Simulation summary

Q: What does DFT (r2SCAN) give for CsNiPd3Te2 (Amm2)?
A: The largest local moment is 0.91 μ_B, the magnetisation μ_0M is 0.00 T, the magnitude of the spin polarization at the Fermi level is 0.00 % and the min(E_non-FM) − E_FM is -58 meV per magnetic atom.

Task: estimate the DFT (r2SCAN) result for SrRuO3(O2) (P-1).
Answer: ΔE_f -1.46 eV per atom

Task: estimate the RPBE result for the (01-12) surface of NiPt (R-3m) (slab: large).
Answer: RPBE adsorption energy of O 1.05 eV

Q: What does DFT (r2SCAN) give for Hf23 O64 Pa1 Sc1 Si7 (#1) (treated as non-magnetic)?
A: The cell volume per atom is 10.7 Å^3/atom.

Q: What does r2SCAN+rVV10 give for the (0 0 1) surface of silver bismuth sulfide (#123) (remark: perhaps lowered by a distortion)?
A: The surface energy is 0.38 J m⁻².

Q: What does DFT (r2SCAN) give for calcium oxide (#194)?
A: The ΔE_f is -3.17 eV per atom.
In the lab, CaO (cubic, Fm-3m) shows a formation enthalpy of -635.1 kJ/mol (298 K).

Task: estimate the DFT (r2SCAN) result for the Ca-La-Cu-Al compound Ca5LaCu16Al7 (#123) (remark: the magnetic order is undecided).
Answer: largest local moment 0.04 μ_B, magnetisation μ_0M 0.01 T and magnitude of the spin polarization at the Fermi level 3 %

Q: What does DFT (r2SCAN) give for the (103) surface of NbP (I41md)?
A: The surface energy is 2.30 J m⁻².

Q: What does DFT (r2SCAN) give for B4 Bi2 Na1 Ta11 (#119)?
A: The B_0 is 126 GPa.

Q: What does hybrid DFT (HSE06) give for Pb2ZnSF4 (Pm)?
A: The calculated minimum direct band gap is 3.86 eV and the bandgap calculated with spin–orbit coupling (SOC) is 3.15 eV.

Task: estimate the DFT (r2SCAN) result for the (0 0 1) surface of europium scandium oxide (EuSc4O6) (#63).
Answer: work function Φ 3.01 eV

Q: What does DFT (r2SCAN) give for TaMnSi (Pnma)?
A: The ρ is 10.53 g/cm³, the energy above the lowest-energy combination of other phases is -79 meV per atom, the cohesive energy is 5.86 eV per atom and the Fermi-level density of states is 0.25 per eV per atom.

Q: What does DFT (r2SCAN) give for the Ir-Pd compound Ir7Pd3 (#187) (treated as non-magnetic)?
A: The ΔE_f is 0.03 eV per atom.

Q: What does DFT (r2SCAN) give for the (1 0 -1) surface of magnesium aluminum tin nitride (MgAl3SnN5) (#4) (remark: may be polar)?
A: The surface energy is 2.09 J m⁻².

Task: estimate the DFT (r2SCAN) result for the (1 1 0) surface of yttrium iridium boride (YIr3B) (#8).
Answer: adsorption energy of intact N2 (r²SCAN) -1.41 eV

Task: estimate the DFT (r2SCAN) result for the Zr-W-Re compound Zr3WRe5 (#63).
Answer: cell volume per atom 17.6 Å^3/atom

Task: estimate the r2SCAN+U result for silver molybdenum oxide (AgMo2O7) (#2).
Answer: largest local moment 0.46 μ_B, magnetisation μ_0M 0.00 T and min(E_non-FM) − E_FM -2 meV per magnetic atom

Q: What does DFT (r2SCAN) give for silver neptunium oxide (AgNpO4) (#14)?
A: The calculated band-gap energy is 0.99 eV.

Task: estimate the hybrid DFT (HSE06) result for strontium metatantalate (#162).
Answer: electronic part of the relative permittivity (ε_el) 3.55, min. optical phonon freq. (Γ point) 22 1/cm and maximum phonon frequency ω_max at Γ (with NAC) 781 1/cm

Task: estimate the r2SCAN+rVV10 result for In1 Se4 Te1 Tl1 (#82).
Answer: ΔE_f -0.33 eV per atom

Q: What does r2SCAN+rVV10 give for the (10-1) surface of Mg11CdZn12O24 (Pm)?
A: The semilocal electron affinity χ = E_vac − E_C is 4.17 eV and the semilocal ionisation potential IP = E_vac − E_V is 6.53 eV.

Q: What does DFT (r2SCAN) give for cesium titanium sulfide (Cs3TiS3) (#2)?
A: The net magnetization is 0.00 μB/atom.

Task: estimate the DFT (r2SCAN) result for the (1 1 1) surface of C2 N3 Sc8 (#12).
Answer: surface energy 1.50 J m⁻²

Task: estimate the DFT (r2SCAN) result for the (0 1 1) surface of Na-Pt-Cu-Sn compound Na2PtCuSn2 (#14) (remark: on (011), C next to Pt, O to Cu, Na and Sn).
Answer: r2SCAN E_act for surface dissociation of CO2 (gas-phase initial state) 0.10 eV, r2SCAN E_act for CO2_ads dissociation 1.06 eV, TS energy for CO2 bond scission calculated with the r2SCAN meta-GGA 0.10 eV and E_ads(dissociated CO2, adjacent fragments, r2SCAN) -0.57 eV

Q: What does r2SCAN+rVV10 give for the (01-11) surface of calcium beryllium arsenide (CaBe2As2) (#164)?
A: The surface energy is 0.61 J m⁻².

Task: estimate the DFT (r2SCAN) result for hafnium vanadium carbide (HfV26C27) (#225).
Answer: net magnetization 0.00 μB/atom

Task: estimate the DFT (r2SCAN) result for holmium scandium boride (HoScB4) (#191).
Answer: cell volume per atom 10.9 Å^3/atom

Q: What does hybrid DFT (HSE06) give for Br2 Cl6 I3 Sb1 (#2)?
A: The calculated minimum direct band gap is 1.83 eV.

Q: What does r2SCAN+rVV10 give for the Cu-Ag compound Cu3Ag17 (#1)?
A: The ΔE_f is 0.06 eV per atom.

Q: What does r2SCAN+rVV10 give for Ge1 O1 Se2 Sr1 (#19)?
A: The B_0 is 33 GPa.

Q: What does DFT (r2SCAN) give for GaAlO2 (Pna21)?
A: The shear elastic modulus is 49 GPa and the Young's modulus E is 113 GPa.

Task: estimate the DFT (r2SCAN) result for Cu2 Ge1 Mg1 Te4 (#82).
Answer: ΔE_f -0.33 eV per atom